With SG4, we obtain for KBa3Nb4O12 (No. 123) a density of states within about 0.4 eV of the Fermi level of 0.227 states/eV per atom.
Calculations on Li substituting for Zr in rock-salt ZrN (Fm-3m) (3.7% Li) with HISS yield a density of states within about 0.4 eV of the Fermi level of 0.220 states/eV per atom.
With WC, we obtain for Ca4InSnGe4 (P4/m) a density of states within about 0.4 eV of the Fermi level of 0.431 states/eV per atom.
With MVS, we obtain for neutral V_Ge in Si4GeSn3 (No. 156) (calculated in a cell of 32 atoms) a density of states within about 0.4 eV of the Fermi level of 0.161 states/eV per atom.
With OFR2, we obtain for neutral V_La in La2ZrPd9 (No. 123) (calculated in a cell of 24 atoms) a density of states within about 0.4 eV of the Fermi level of 0.536 states/eV per atom.
With PBEsol, we obtain for neutral Pt_Ir in Ir2Co2PtAl5 (No. 12) (calculated in a cell of 30 atoms) (remark: doubtful: it relaxed to a cell whose proportions differ from the given one's by over 8%) a density of states within about 0.4 eV of the Fermi level of 0.371 states/eV per atom.
Calculations on Ag_In (11-fold site) in CaPtIn5 (No. 123) (1/20 substitution) with PBEsol yield a density of states within about 0.4 eV of the Fermi level of 0.334 states/eV per atom.
Calculations on Mg3HfZr12 (P4/mmm) with SG4 yield a density of states within about 0.4 eV of the Fermi level of 1.140 states/eV per atom.
With r2SCAN, we obtain for Au_Pd in Hf2FePdCu2Al2 (No. 25) (1/4 substitution) a density of states within about 0.4 eV of the Fermi level of 0.403 states/eV per atom, a net spin moment of the cell of 0.000 μB and a largest spin moment on one atom of 1.970 μB.
Calculations on TaNb11 (No. 10) with HSE06 yield a density of states within about 0.4 eV of the Fermi level of 1.196 states/eV per atom.
With optPBE-vdW, we obtain for a neutral Rh-on-Sb antisite (5-fold site) in La2YRh4Sb3 (P-4m2) (30-atom cell) a density of states within about 0.4 eV of the Fermi level of 0.707 states/eV per atom.
Calculations on PtIn6 (No. 123) with LDA (VWN) yield a density of states within about 0.4 eV of the Fermi level of 0.481 states/eV per atom.
With r2SCAN+SOC, we obtain for Y4GeBi2Te (No. 10) a density of states within about 0.4 eV of the Fermi level of 0.195 states/eV per atom.
With r2SCAN+rVV10, we obtain for HfNbCoSi2 (No. 12) a density of states within about 0.4 eV of the Fermi level of 0.540 states/eV per atom.
Calculations on neutral Ir_V (site 2 of 2) in V2Ir3Pt3 (No. 187) (calculated in a cell of 24 atoms) with PBEsol yield a density of states within about 0.4 eV of the Fermi level of 0.985 states/eV per atom.
Calculations on Ru2Co2NiSi10 (C2/m) with rMS-RPBEl yield a density of states within about 0.4 eV of the Fermi level of 0.274 states/eV per atom.